Calculated properties

formula; symmetry; system; method; remark; result
WCo; R-3m; (10-10) surface, 3.9 Å film; PBEsol; -; work function 4.7 eV
Ca5Ge3H; I4/mcm; neutral H vacancy, 36-atom cell, from the pure elements; SOGGA11; doubtful: it includes the strain energy of another functional's geometry; formation energy 0.2 eV
TaRu3; -; (0001) thin film, ~9 Å thick; PBEsol; -; "lattice constant a 5.491 Å; mean distance to the nearest neighbour 2.575 Å; height between the outermost atoms 6.455 Å"
LaPd2Rh2Hg; Imm2; -; MACE-MPA-0 (machine-learned potential); -; bulk modulus 111 GPa
Li2BrI; Cm; -; r2SCAN; -; calculated band gap 4.9 eV
W3MoSi8; P4/mmm; -; r2SCAN; -; "lattice constant a 3.210 Å; lattice constant c 15.61 Å"
InAsS; P21/m; -; HSE06; -; "calculated widest gap near the Fermi level 0.442 eV; calculated gap between filled and empty levels 0.442 eV"
CaO2; Immm; (001) surface, 6.8 Å film; SCAN+rVV10; doubtful: it includes the strain energy of another functional's geometry; surface energy 1.0 J/m²